First-principles data

When antipolar orthorhombic (Pbca) HfO2 co-doped with 3.12 cat.% Ca and 3.12 cat.% W (stress-free, one quasi-random Hf30CaWO64 cell) is calculated with DFT (LDA) (remark: not checked against measurements), the ΔE vs. Pca2_1 is -19.8 meV per formula unit.
We ran DD-r2SCAN on the complex formed by hydrogen at an interstitial site and a zinc substitutional on aluminum in wurtzite AlN (net spin 0 μB at charge 0 and 1 μB at charge -1, in a metastable form at charge 0) (remark: one charge is never the lowest (negative U); from an extrapolated curve; such values missed their lab check) and found that its Franck–Condon shift dFC in charge state -1, from the geometry of charge state 0 is 3.88 eV.
We ran RPBE on Ag transport along the (10-12)/[1-210] symmetric tilt grain boundary in hexagonal close-packed Ru (remark: the same calculation in r2SCAN missed its lab check) and found that its Q ∥ [1-210] (incl. any defect formation) is 3.42 eV, its Q ∥ [10-1-1] (incl. any defect formation) is 4.07 eV, its activation energy in the easiest direction minus the bulk value is -1.03 eV and its activation energy in the easiest direction minus the bulk value, plus the segregation energy is -1.65 eV.
We ran r2SCAN+rVV10 on the etch step (*O)3Si(OCH3) + HF(g) + H2O(g) → (*O)2SiF(OCH3) + *OH + H2O(g) (HF breaking the Si-O back bond, with H2O as the proton's relay) on α-cristobalite SiO2(101) with 4.9 OCH3 per nm² (1.63 nm² cell) (remark: the product has a lower form) and found that its E_HOMO of the reacted slab (E_vac = 0, any gas product removed) is -6.63 eV, its E_LUMO of the reacted slab (E_vac = 0, any gas product removed) is -0.46 eV and its shift in the out-of-plane dipole per cell relative to the pre-step surface (positive toward vacuum, after reaction and loss of any volatile product) is 0.05 e Å.
We ran DFT (r2SCAN) on an O atom (bonded to 3 Ga; 3.12 Å from the defect) (the higher in coupling of 2 such) at an O vacancy (charge +2; the missing O was bonded to 3 Ga; nearest metals Ga at 1.7 Å, Ga at 2.0 Å, Ga at 2.8 Å, Ga at 3.3 Å and Ga at 3.3 Å) in non-crystalline Ga2O3 (remark: such values missed their lab check; a learned potential made the glass; includes a lasting rearrangement of the glass) and found that its NQCC C_Q for ¹⁷O is 6.27 MHz and its quadrupole asymmetry parameter η is 0.21.
When one impact of a neutral 25 eV Br atom on dimerized Si(100) (2×1) with a single Br chemisorbed on every dimer atom (incident along the normal, aimed at a point 0.1 Å from the highest Si atom, on a line that passes 0.77 Å from Br 2.1 Å above the top and 0.10 Å from Si at the top, slab at 0 K, depths below the host's highest atom, negative above it) is calculated with r2SCAN molecular dynamics (remark: one trajectory, not a mean), the r(projectile–nearest atom) at t = 1.2 fs is 4.04 Å, the r(projectile–nearest atom) at t = 9.2 fs is 3.42 Å, the r(projectile–nearest atom) at t = 17.3 fs is 2.81 Å, the r(projectile–nearest atom) at t = 25.4 fs is 2.22 Å, the r(projectile–nearest atom) at t = 34.2 fs is 1.72 Å and the r(projectile–nearest atom) at t = 37.3 fs is 1.67 Å.
We ran DFT (r2SCAN) on an O atom (bonded to 3 In and 1 Ga; 3.76 Å from the defect) at an O vacancy (charge 0; the missing O was bonded to 4 In; nearest metals In at 1.6 Å, In at 2.2 Å, In at 2.2 Å, In at 2.6 Å and In at 3.6 Å) in amorphous In-Ga oxide (In:Ga = 2:1) (remark: such values missed their lab check; a learned potential made the glass; the sign means little, as η is near 1) and found that its NQCC C_Q for ¹⁷O is 1.41 MHz and its quadrupole asymmetry parameter η is 0.99.
When CN on the mixed nickel/silicon-terminated NiSi (111) surface is calculated with RPBE//rev-vdW-DF2 (remark: the same calculation in rev-vdW-DF2 missed its lab check), the E_f [CH4(g)/NH3(g)/H2(g) reference] is 2.80 eV.
When the complex formed by a carbon substitutional on phosphorus and a carbon substitutional on phosphorus in zincblende InP (charge +2, Cs symmetry, local vibrational mode: the highest of 5, mainly a stretch of C-C) is calculated with DFT (r2SCAN), the ω_harm is 1861 cm^-1, the vibrational wavenumber in the harmonic approximation using a cell with 64 sites and a single k point is 1875 cm^-1 and the wavenumber ν̃ in the harmonic approximation with both defect C atoms labelled with C-13 instead of C-12 is 1788 cm^-1.
When SiBrI2(ads) on the mixed Mo–Si termination of tetragonal MoSi2(110) is calculated with rev-vdW-DF2 (remark: this method missed its lab check; some starts fell apart, so it may be short-lived), the formation energy referenced to gas-phase HBr, SiH4, HI and H2 is -4.97 eV.
We ran rev-vdW-DF2//r2SCAN+rVV10 on the etch step CH3F(g) → CH3 (on 1 As) + F (on 1 In) (CH3F breaking its C-F bond) on adsorbate-free InAs(110) (1.57 nm² cell) (remark: not checked against measurements) and found that its reaction barrier measured from the adsorbed initial state is 0.64 eV, its ΔETS vs. isolated reactants is 0.29 eV and its reverse barrier is 1.40 eV.
When an O atom (bonded to 3 Ga; 3.58 Å from the defect) at an O vacancy (charge 0; the missing O was bonded to 3 Ga; nearest metals Ga at 1.5 Å, Ga at 1.8 Å, Ga at 2.4 Å, Ga at 2.9 Å and In at 3.6 Å) in non-crystalline In-Ga oxide of metal composition In:Ga = 1:5 is calculated with DFT (r2SCAN) (remark: not checked against measurements; a learned potential made the glass; with the core hole its sign may differ), the initial-state ΔBE(O 1s) vs. the O mean in the defect-free film is -0.18 eV and the initial-state contribution to the O 1s binding energy shift, referenced to the same atom with no defect present is -0.16 eV.